Simulation summary

With r2SCAN+SOC, we obtain for ordered inverse spinel Mg2SnO4 (space group P4122) a valence-band spin splitting of 0.00 meV and a spin-orbit-induced spin splitting in the conduction band of 0.00 meV.
With r2SCAN+SOC, we obtain for alpha-ZrI2 (space group P21/m) a valence-band spin splitting of 0.00 meV, a coefficient α of the SOC-induced valence-band spin splitting of 0.00 eV Å, a spin-orbit-induced spin splitting in the conduction band of 0.00 meV and a spin-splitting coefficient α for conduction electrons of 0.00 eV Å.